Calculated properties

Within DFT-r2SCAN, an O atom (bonded to 1 In, 1 Ga and 1 Zn; 3.66 Å from the defect) at interstitial H (charge +1; as a hydroxyl; nearest metals Zn at 2.5 Å, In at 2.6 Å, Ga at 3.0 Å, In at 3.0 Å and In at 3.2 Å) in amorphous InGaZnO4 (remark: not checked against measurements; a learned potential made the glass; includes a lasting rearrangement of the glass; without the cell's charged background, about 0.2 eV higher per unit of positive charge; with the core hole its sign may differ) is found to have an initial-state O 1s core-level binding energy shift relative to the O average in the defect-free film of -0.22 eV and an initial-state O 1s core-level binding energy shift relative to the same atom in the defect-free structure of 0.45 eV.